First-principles data

Compound, System, Theory, Remark, Result
CH3C(ads) → CH2C(ads) + H(ads) on Ni-terminated δ-Ni2Si(100) (axes b < a < c), -, rev-vdW-DF2, -, "stretched C-H bond length in the TS geometry (bond breaking) 1.81 Å; magnitude of the imaginary vibrational wavenumber at the saddle point, slab kept rigid 566 cm^-1; net Bader charge of the adsorbate at the transition state -1.01 e; ZPE correction to Ea,fwd -0.11 eV"
the gas-phase reaction Hf(NEtMe)(OMe)3 → Hf(NEtMe)(OMe)2 + OMe, -, r2SCAN-D4//PBE0-D3(BJ), not checked against measurements, BDE_298 459.2 kJ/mol
"decomposition CH2OH* → HCHO* + H* over Si-terminated IrSi(011), indexed with b < a < c", -, RPBE//rev-vdW-DF2, -, activation energy (Ea) relative to the adsorbed reactant state 0.52 eV
β-Ga2O3 (C2/m) with Cl on 1.11% of the O sites (6.3×10²⁰ cm⁻³), "periodic array of neutral dopants, site beside 3 Ga (1 of them tetrahedral), at the undoped r2SCAN lattice, no spin-orbit coupling", DFT (r2SCAN), not checked against measurements, Fermi energy EF above the conduction-band minimum (CBM) 0.837 eV
Y-doped wurtzite GaN with Y on 25% of cation sites, "zero stress, single Ga36Y12N48 SQS, homogeneous polarization switching via the nonpolar h-BN-like phase", DFT (PBEsol), not checked against measurements, polarization switching barrier 283.6 meV per formula unit; energy difference between the reversed and initial states at fixed dopant positions 8.7 meV per formula unit
amorphous InGaZnO4 of low density (5.53 g/cm³), "O atom (bonded to 1 In, 1 Ga and 2 Zn at 1.87 to 2.14 Å), defect-free, quenched sample 8", HSE06 on r2SCAN geometries, such values missed their lab check; a learned potential made the glass, ¹⁷O QCC (C_Q) 3.35 MHz
"scandium-doped wurtzite GaN, 41.7% of cation sites, column-ordered along the c direction", "variable-cell relaxation to zero stress, Ga28Sc20N48 supercell", DFT (LDA), the same calculation in r2SCAN+rVV10 missed its lab check, "in-plane optical dielectric constant (perpendicular to c) 6.26; extraordinary component of the high-frequency dielectric tensor, E ∥ c 6.39"
2H-WS2 (P63/mmc) with Nb on 12.5% of the W sites (2.3×10²¹ cm⁻³), "bulk layered crystal, periodic array of neutral dopants, at the undoped r2SCAN+rVV10 lattice, no spin-orbit coupling", LAK on r2SCAN+rVV10 geometries, the same calculation in HSE06 missed its lab check, c-axis optical effective mass of the pure host with the Fermi level rigidly shifted to give the same hole density 1.09 m0; rigid-band in-plane (⊥ c) optical effective mass of the undoped host at the same hole density 0.764 m0
monoclinic P21/c HfO2 co-doped with Ga (12.5%) and Nb (12.5%) on the cation sublattice, "0 GPa, Hf24Ga4Nb4O64 quasirandom supercell, single configuration", r2SCAN+rVV10, -, mass per unit volume 9.203 g cm⁻³; effective polar-mode frequency 331 cm^-1
hydrogen interstitial defect in amorphous In-Ga-Zn oxide of metal composition In:Ga:Zn = 1:2:1, "charge -1, hydroxyl O bonded to In at 2.15, 2.36 and 2.47 Å, next O at 2.21 Å from H", DFT (r2SCAN), a learned potential made the glass; this method's wavenumbers just missed their lab check, "ω(O-H), harmonic stretch 3627 cm^-1; r(O–H) 0.972 Å; QB(H) 0.60 e"
amorphous phase of In-Ga-Zn-O with 2:1:1 cation stoichiometry, "Ga atom (bonded to 4 O; 2.66 Å from the defect) at interstitial H (charge -1; as a hydroxyl; nearest metals Ga at 2.4 Å, Ga at 2.7 Å, In at 2.7 Å, Ga at 2.8 Å and Ga at 3.1 Å)", DFT (r2SCAN), "not checked against measurements; a learned potential made the glass; the structure isn't a minimum in HSE06; it may ionize in a larger cell; metals trap two of the electrons, and in HSE06 such forms are almost never as stable as charge +1; without the cell's charged background, about 0.2 eV higher per unit of positive charge; with the core hole its sign may differ", initial-state chemical shift of the Ga 1s binding energy from its mean in the defect-free film -0.28 eV; initial-state Ga 1s core-level shift (CLS) from the same atom's binding energy in the pristine structure -0.15 eV
gas-phase dissociation RhMe(CO)3 → Rh(CO)3 + CH3, -, ωB97M-V//ωB97X-D3(BJ), not checked against measurements, bond cleavage energy at 0 K 2.42 eV
SiGe (space group F-43m) doped with 8.7×10²⁰ cm⁻³ B occupying 3.7% of the Ge sublattice, "non-SOC calculation, ordered alloy host at its undoped r2SCAN lattice constants, periodic neutral impurity array", TASK on r2SCAN geometries, the same calculation in HSE06 missed its lab check, calculated Eg(charged) − Eg(neutral) for the undoped host with as many holes in jellium 0.021 eV; optical effective mass m*_opt of the dopant-free host with as many holes and a uniform neutralizing background 0.302 m0; bare plasma energy of the undoped host with the same number of holes in jellium 1.99 eV
bare Co(0001), "surface Co atom (bonded to 9 Co, and to F of the adsorbate; 0.1 Å above the adsorbate-free surface's top heavy atom; one of 4 alike) beside reacted XeF2 (split into Xe (with no bond to the surface) and 2 × F (on Co)), coverage 1.19 per nm²", r2SCAN ΔSCF on r2SCAN+rVV10 geometries, "its lab check passed, but had no case like this; other products may be lower; about the mean of a spin-split line", binding energy offset of the cobalt 2p3/2 photoemission peak from the substrate's own peak -0.11 eV; initial-state component of the Co 2p3/2 binding energy shift with respect to the substrate line -0.17 eV; final-state term of ΔEB(Co 2p3/2) relative to the substrate peak 0.06 eV
reaction [Cu(H2O)6]²⁺ + SO3²⁻ ⇌ [Cu(SO3)(H2O)3] + 3 H2O in aqueous solution, "ligand, in any protonation state: sulfite", r2SCAN-D4/SMD//B3LYP-D4 with no outer waters, the same calculation in ωB97M-V/SMD missed its lab check; the method's mean absolute error on like measurements is 8.8 log units, common logarithm of the equilibrium binding constant at 25 °C 23.6
SiO2-on-silicon system with (110) substrate orientation, Si atom (bonded to 2 O at 1.58 Å and 1 Si at 2.29 Å; 0.0 Å from the defect's centre; 1.0 Å into the amorphous SiO2 from the interface) at a Si dangling bond (backed by two O and one Si) (charge +1; 1.0 Å into the amorphous SiO2 from the interface) in a stack, hybrid DFT (HSE06), one small model of the interface, IAO partial charge on Si in the ground state 1.40 e